Computed values

1. H-saturated 4H-SiC(000-1) in which each topmost C carries one H, recoil ejection of Si from the surface, outward normal impulse on the silicon atom, bound to the surface via 4 carbon neighbors and recessed 1.70 Å from the highest atom, recoil energy 17.81 eV, one trajectory in a 0.98 nm² cell at 0 K: r2SCAN molecular dynamics perpendicular kinetic energy E⊥ of Si at 4.98 fs 15.49 eV, perpendicular kinetic energy E⊥ of Si at 10.49 fs 12.21 eV, perpendicular kinetic energy E⊥ of Si at 15.54 fs 10.61 eV, perpendicular kinetic energy E⊥ of Si at 22.23 fs 7.84 eV, perpendicular kinetic energy E⊥ of Si at 30.23 fs 4.76 eV, perpendicular kinetic energy E⊥ of Si at 39.55 fs 2.59 eV